First-principles data

## Cu2O(100) with 5.6 bridging OH/nm² (model of native copper oxide), reaction Hf(NEtMe)4 → Hf(NEtMe)3* + NEtMe* (with further changes of bonds; Hf(NEtMe)4 = tetrakis(ethylmethylamido)hafnium), 1.43 nm² cell, gas at 10 Pa
transition-state theory on HSE06-D3(BJ)//r²SCAN+rVV10 results
remark: r2SCAN+rVV10 missed its lab check on sticking probabilities; a higher saddle may lie on the way; an unconfirmed saddle; from a constrained structure, not a true saddle; other bonds change too; the product can fall back, so it assumes a further step that takes 1 s; with estimated vibrations
log10 of the site-normalized net reaction rate in s⁻¹ at 150 °C, with competing channels neglected: 4.1
log10 of the site-normalized net reaction rate in s⁻¹ at 250 °C, with competing channels neglected: 3.7
log10 of the site-normalized net reaction rate in s⁻¹ at 350 °C, with competing channels neglected: 2.1
log10 of the site-normalized net reaction rate in s⁻¹ at 450 °C, with competing channels neglected: -0.4